low-density a-InGaZnO₄ model with ρ = 5.24 g·cm⁻³, O atom (bonded to 2 Ga and 1 Zn; 3.81 Å from the defect) at interstitial H (charge +1; as a hydroxyl; nearest metals Ga at 2.4 Å, Ga at 2.5 Å, Zn at 2.9 Å, Zn at 3.1 Å and Ga at 3.2 Å); DFT-r2SCAN (remark: such values missed their lab check; a learned potential made the glass); quadrupole coupling C_Q of ¹⁷O 5.46 MHz; field-gradient asymmetry η 0.47